## RaB₄S₇ (space group Pmn2₁, #31)
r²SCAN results
volume: 17 Å³ per atom

## LaBTeO₅ (space group Pbca, #61)
r²SCAN results
electrons per atom (filled shells, La 5d): 1.1
band centre from the valence band top (filled shells, La 5d): -2.92 eV
electrons per atom (filled shells, La 4f): 0.2
band centre from the valence band top (filled shells, La 4f): -1.87 eV
electrons per atom (filled shells, B 2p): 1.0
band centre from the valence band top (filled shells, B 2p): -4.02 eV